Within PBEsol, the band of the antisymmetric Si-H stretch of SiH3 bonded to Si (2 modes per cell) at the reacting site after the step Si2H6(g) → SiH3* + SiH3* (at the two atoms of one dimer (bare Si and bare Ge)) on otherwise H-covered Si(001)-2×1 (2.4 nm² cell) (remark: not checked against measurements; the product may have lower forms) is found to have an IR intensity per cell from the dynamic dipole normal to the surface of 2.9 km/mol.
The band of the antisymmetric deformation of CH3 bonded to In (4 modes per cell) at the reacting site after the step O-H* + InMe3 → O-InMe2* + CH4 on α-cristobalite SiO2(101) slab bearing 4.9 single silanols (≡Si-OH) per square nanometer of surface (1.6 nm² cell) was studied in r2SCAN+rVV10 (remark: not checked against measurements; the product may have lower forms), where its IR intensity per cell from the dynamic dipole normal to the surface equals 2.7 km/mol.